Calculations on a gain peak (mostly the antisymmetric Si-O stretch of O bonded to two Si) in the infrared difference spectrum (after less before, reacting groups only, field normal to the surface, 20 cm-1 line width) of the step O-H* + SiMe3(OEt) → O-SiMe2(OEt)* + CH4 on amorphous SiO2 with 4.1 OH per nm² (1.5 nm² cell) with r2SCAN+rVV10 (remark: not checked against measurements; one small patch, and a learned potential made the glass; the product may have lower forms) yield an integrated absorption intensity A gained per cell, as for one IR line of equal height of 300 km/mol.